Computed values

| Compound | Symmetry | Method | Average volume per atom [Å^3/atom] |
|---|---|---|---|
| Ga2InMg | Cmcm, no. 63 | DFT-r2SCAN | 21.0 |
| Au6MgCa5 | Immm, no. 71 | DFT-r2SCAN | 22.5 |